According to HSE06 hybrid DFT, the P_Sb defect (site 1 of 3) in Ga2AlSb3 (Cc, #9) (5.56% P substitution) has a computed widest DOS gap near the Fermi level E_F of 1.192 eV and a computed highest occupied to lowest unoccupied eigenvalue gap of 1.192 eV.
According to DD-RSH-CAM, F substituting for O (5-fold site) in RbLiCrO4 (P31c) (4.17% F) (remark: doubtful) has a computed widest DOS gap near the Fermi level E_F of 6.441 eV.
At the MS1 level, FrLiMgTe2 (I-4m2, #119) shows a computed widest DOS gap near the Fermi level E_F of 2.964 eV and a computed highest occupied to lowest unoccupied eigenvalue gap of 2.964 eV.
At the HSE06+D3(BJ) level, Y2H2ClI3 (P3m1, #156) shows a computed widest DOS gap near the Fermi level E_F of 3.870 eV and a computed highest occupied to lowest unoccupied eigenvalue gap of 3.870 eV.
Measurements on undoped ZnGeAs2 (chalcopyrite, I-42d) find a band gap of 1.16 eV. At the HSE06 hybrid DFT level, the Ni_Ge defect in chalcopyrite zinc germanium arsenide (1 out of 8) shows a computed widest DOS gap near the Fermi level E_F of 0.468 eV and a computed highest occupied to lowest unoccupied eigenvalue gap of 0.000 eV.
According to SOGGA11, ZnAlSiN3 (P1, #1) has a computed widest DOS gap near the Fermi level E_F of 3.494 eV and a computed highest occupied to lowest unoccupied eigenvalue gap of 3.494 eV.
At the HSE06 hybrid DFT level, the Cd_Zn defect in La2PdZnO6 (R-3, #148) (1 out of 4) shows a computed widest DOS gap near the Fermi level E_F of 2.836 eV and a computed highest occupied to lowest unoccupied eigenvalue gap of 2.836 eV.
According to optB88-vdW, the Ba_La defect in a sheet of LaFI2 (1 out of 9) has a computed widest DOS gap near the Fermi level E_F of 2.558 eV and a computed highest occupied to lowest unoccupied eigenvalue gap of 0.000 eV.
At the HSE06 hybrid DFT level, the Ni_In defect in wolframite-type indium vanadate (1 out of 4) shows a computed widest DOS gap near the Fermi level E_F of 1.294 eV, a computed highest occupied to lowest unoccupied eigenvalue gap of 1.212 eV, a net spin magnetic moment per cell of 3 μ_B and a largest local magnetic moment (spin contribution) of 1.982 μ_B.
When undoped BaTiO3 (tetragonal perovskite) is measured, the band gap is 3.2 eV (approximate value). According to HSE06 hybrid DFT, the H_O defect in rhombohedral barium titanate (R3m, #160) (1 out of 21) has a computed widest DOS gap near the Fermi level E_F of 3.323 eV and a computed highest occupied to lowest unoccupied eigenvalue gap of 0.000 eV.
According to HSE06+D3(BJ), the Se_S^0 defect in ordered GaSe0.75S0.25 (C2/m, #12) (32-site supercell) has a computed widest DOS gap near the Fermi level E_F of 1.988 eV and a computed highest occupied to lowest unoccupied eigenvalue gap of 1.988 eV.
At the r2SCAN meta-GGA level, Br substituting for Te (site 6 of 7) in ScGeSb3Te7 (P3m1) (1 in 28) shows a computed widest DOS gap near the Fermi level E_F of 0.329 eV and a computed highest occupied to lowest unoccupied eigenvalue gap of 0.000 eV.